At the r²SCAN on HSE06 geometries level, Ca_Ga-Sc_Ga in wurtzite GaN (P6₃mc) (charge +1, spin 1, about Cs symmetry, nucleus: N with 3 Ga at 1.96 to 1.99 Å and 1 Ca at 2.25 Å, with the most spin, mean of 2 alike) shows a ¹⁴N NQCC of 2.29 MHz and a N↑ − N↓ in the atom's Voronoi cell of 0.584 electrons. According to r²SCAN on HSE06 geometries, N_B-V_B in h-BN (at the measured lattice, charge 0, spin 1/2, about Cs symmetry, nucleus: N with 2 B at 1.38 to 1.40 Å, 2.47 Å from the atom with the most spin) has a ¹⁴N NQCC of 0.81 MHz and a N↑ − N↓ in the atom's Voronoi cell of 0.394 electrons. According to r²SCAN on HSE06 geometries, Zr_Al-Hᵢ in wurtzite AlN (P6₃mc) (charge -1, spin 1/2, about Cs symmetry, nucleus: N with 3 Al at 1.81 to 1.90 Å and 1 Zr at 2.09 Å, 2.09 Å from the atom with the most spin, mean of 2 alike) has a ¹⁴N NQCC of -0.82 MHz and a N↑ − N↓ in the atom's Voronoi cell of 0.046 electrons.